RPBE gives Ge replacing Al at the (112)[1-10] STGB in θ-CuAl2 (Γ = 1/0.83 atoms/nm²) (remark: not checked against measurements; the fracture surfaces are metastable) a change in Griffith work of interfacial separation per solute atom (Rice-Wang, negative if embrittling), solute kept at the site where cleavage finds it of -0.41 eV. r2SCAN+rVV10 predicts that the band of the O-H stretch of weakly hydrogen-bonded OH bonded to Si (mixed with the O-H stretch of weakly hydrogen-bonded OH bonded to La and Si; one mode per cell) at the reacting site after the step La-O-H* + Hf(NMe2)4 → La-O-Hf(NMe2)3* + HNMe2 (earlier: LaCp3 binds at O-H and loses Cp as CpH, then H2O replaces the grafted group's Cp with OH, releasing CpH (twice)) on (101)-oriented alpha-cristobalite SiO2 with 4.9 Q3 Si-OH surface sites per nm² (slab model with a cell area of 1.6 nm²) (remark: other bonds also changed, which the equation doesn't show; the product may have lower forms) has a mean bond distance of the stretching bonds of 0.969 Å, a Cartesian interatomic force constant along the bond of 46.8 eV/Å², a band composition (share of the assigned motion) of 79 % and a hydrogen-bonded H···O separation of 2.34 Å.